Calculated properties

V3Nb2Ag15S20 in P-42m by r²SCAN+rVV10 => electron density of states mass 8.9 m_e, effective density of conduction states at 300 K 6.6e+20 per cm³, distance to the next conduction band 0.00 eV, hole mass 0.95 m_e, hole density of states mass 1.2 m_e, effective density of valence states at 300 K 3.4e+19 per cm³